First-principles data

SnGeSeTe (Pmc21), +2% biaxial strain in the (100) plane, other dimensions held
functional: mBJ
calculated band gap: 0.82 eV

AlTaAs2I2 (Pm), under 1 GPa
functional: HSEsol
calculated band gap: 0.55 eV